| crystal | symmetry | system | method | remark | result |
|---|---|---|---|---|---|
| a-InGaZnO₄ at a surface coverage of 6.9 OH/nm² | - | reaction O-H* + InCp → O-In* + CpH (first ligand exchange), 1.16 nm² supercell | HSE06-D3(BJ)//r2SCAN+rVV10 | one patch of a glass that a learned potential made | lowest unoccupied level of the slab (after the step, with any gaseous product gone, relative to vacuum) -3.66 eV |
| adsorbate-free β-Ga₂O₃(010) | - | etch step HCl(g) → Cl (on 2 Ga) + H (on 1 O) (HCl splitting its H-Cl bond, starting over Ga and O), 1.37 nm² surface cell | HSE06-D3(BJ)//r2SCAN+rVV10 | not checked against measurements; the surface is metastable, as it has a lower form | reaction energy (from the separated reactants to the product) -2.44 eV; energy of the same dissociation (from the separated reactants to its lowest product found, which may be bonded otherwise than in the equation) -2.76 eV |
| Be atom inserted into amorphous W₂C | - | relaxation started from the biggest holes in the network, averaged over sites | RPBE on r2SCAN geometries | the same calculation in r2SCAN missed its lab check; a learned potential made the glass; the glass settled further at some sites; single hops understate the barrier to diffusion | barrier of the easiest single hop 1.42 eV; solution energy at the easiest hop's saddle (against bulk Be) 1.11 eV |
| fluorinated α-Al2O3(0001), with 15.3 F per nm² | - | ligand transfer F* + SiCl(CH3)3 → Cl* + SiF(CH3)3, which hands Cl to a top Al atom (originally bonded to 3 O and 3 F), 1.37 nm² cell | r2SCAN+rVV10 | not checked against measurements; a surface atom is also pulled from its site | reaction energy (from the separated reactants to the adsorbed products, before desorption) 1.50 eV |
| V_Al–2H complex near the interface of a-Al₂O₃ on a-InGaZnO₄ | - | d_int = 1.8 Å (in a-Al₂O₃, from interface #1) | r2SCAN | one site in one model; includes a wider rearrangement of the stack; not checked against measurements | passivation reaction energy (negative if exothermic) exchanging atoms with H2 molecules (Fermi level at mid-gap of amorphous InGaZnO4) -4.95 eV |
| amorphous oxide of Ga and Zn in the atomic ratio 1:2 | - | Zn atom (bonded to 4 O; 1.97 Å from the defect) at an O vacancy (charge +2; the missing O was bonded to 1 Ga and 2 Zn; nearest metals Zn at 2.0 Å, Ga at 2.0 Å, Zn at 2.2 Å, Ga at 3.2 Å and Zn at 3.2 Å) | r2SCAN | such values missed their lab check; a learned potential made the glass; includes a lasting rearrangement of the glass | quadrupole coupling C_Q of ⁶⁷Zn -19.8 MHz; field-gradient asymmetry η 0.80 |
| F/H-terminated AlN(101̄0) (F on every top Al, H on every top N) in which 1.1 N nm⁻² have each been exchanged for 3 F | - | 0.93 nm² surface cell | r2SCAN+rVV10 | a rebuilt layer, which a real surface needn't reach | mean Bader charge (added F bonded to 2 Al) -0.94 e; mean F-Al bond length (added F bonded to 2 Al) 1.792 Å |
| Si | - | F interstitial neighboring the O interstitial, net magnetization 1 μB (q = 0), 0 μB (q = -1), metastable geometry for q = 0 | HSE06 + one-dimensional multiphonon theory | one charge is never the lowest (negative U); such values missed their lab check badly, and real capture can be far faster | direct multiphonon capture cross-section at 300 K (electron capture at charge 0) 4.2e-16 cm²; direct multiphonon capture cross-section at 150 K (electron capture at charge 0) 1.3e-16 cm²; direct multiphonon capture cross-section at 450 K (electron capture at charge 0) 8.5e-16 cm²; direct multiphonon capture coefficient at 300 K (electron capture at charge 0) 8.7e-09 cm³/s; activation energy of the capture cross-section near 300 K (electron capture at charge 0) 0.05 eV |
| amorphous In-Ga-Zn-O (In:Ga:Zn = 3:1:1) | - | In atom (neighbours O at 2.06, 2.08, 2.29 and 2.35 Å; H at 1.75 Å; nearest metal Zn at 3.14 Å; 1.75 Å from the defect) at an O vacancy holding one H (charge -1; as H on metal; the missing O was bonded to 4 In; nearest metals In at 2.1 Å, In at 2.1 Å, In at 2.5 Å, In at 2.6 Å and In at 2.8 Å) | LAK ΔSCF on r2SCAN geometries | not checked against measurements; a learned potential made the glass; it may ionize in a larger cell; metals trap two of the electrons, and in HSE06 such forms are almost never as stable as charge +1; without the cell's charged background, about 0.2 eV higher per unit of positive charge | core-level In 3d binding-energy shift (relative to its element's mean in the defect-free film) -0.01 eV |
| amorphous-phase LaAlO₃ | - | one Ne atom, at one cell's bottleneck, in a ring of 2 Al, 2 La and 4 O atoms, centred 1.82 Å from the nearest atom of the undisturbed glass, closest contact Ne to O 2.22 Å, at the transition state | r2SCAN+rVV10 | a learned potential made the glass | Bader charge of Ne -0.07 e; largest displacement of an atom of the glass 0.47 Å; strain energy of the glass 0.62 eV |
| Mg1 O1 | - | Ga at the Mg position neighboring N at the O position, lowest-energy structure taken separately for each charge | DD-r2SCAN | the pair may not be bound; the supercell may bias an open shell's anisotropy; not checked against measurements | lowest principal value of the elastic dipole (positive if it expands the crystal) (charge +2, Fermi level at the valence band top) 4.8 eV; middle principal value of the elastic dipole (positive if it expands the crystal) (charge +2, Fermi level at the valence band top) 6.8 eV; highest principal value of the elastic dipole (positive if it expands the crystal) (charge +2, Fermi level at the valence band top) 6.8 eV |
| As1 Ga1 | F4̄3m, cubic | Si on As's site at the perfect screw dislocation, Burgers vector 1/2⟨110⟩, line along ⟨110⟩, core structure: glide set, reconstructed with a double period, one defect per 16.0 Å of line | dielectric-dependent r2SCAN hybrid on r2SCAN geometries | the same calculation in r2SCAN missed its lab check in Si | binding energy to the dislocation (positive if they attract, charge -1) 0.53 eV |
| the second intermediate in the aqueous cleavage of the Si-Ge bond of SiH3-GeH3 (a cluster model of SiGe) by F⁻ with NH4⁺ | - | 3 further explicit waters, etchant at 1 mol/L, its parts already together, associative path; at this point: with the bond broken and a new group on the center | B3LYP-D4/C-PCM | - | Si-Ge distance (bond to the leaving group) 3.549 Å; Si-F distance (new bond) 1.667 Å; angle between the new bond and the bond to the leaving group 162 degrees |
| Ga:Hf₀.₇₅Zr₀.₂₅O₂ in the non-polar Pbcn phase, with Ga on 12.5% of cation sites and compensating V_O on 3.12% of O sites | - | zero stress, one Hf₂₁Zr₇Ga₄O₆₂ special quasirandom structure (SQS) | HSE06 on r2SCAN+rVV10 geometries | not checked against measurements | highest filled level relative to the polar Pca21 phase's (aligned at the anions) -0.28 eV; lowest empty level relative to the polar Pca21 phase's (aligned at the anions) -0.42 eV |
| an isolated pair of neutral Lu and Ta atoms | - | lowest electronic state found, relative to the separate atoms | scalar-relativistic PBE0 | not checked against measurements; lacks spin-orbit coupling, which matters here | interaction energy (1.8 Å apart) 4.167 eV; interaction energy (2 Å apart) 0.465 eV; interaction energy (2.2 Å apart) -0.851 eV |
| amorphous In-Zn oxide (In:Zn = 1:2) | - | O atom (bonded to 2 In and 2 Zn; 2.68 Å from the defect) at interstitial H (charge -1; as H on metal; nearest metals Zn at 1.7 Å, Zn at 1.8 Å, In at 2.9 Å, Zn at 3.0 Å and Zn at 3.2 Å) | LAK on r2SCAN geometries | such values missed their lab check; a learned potential made the glass; usually not the lowest form at this charge | quadrupole coupling C_Q of ¹⁷O 2.31 MHz |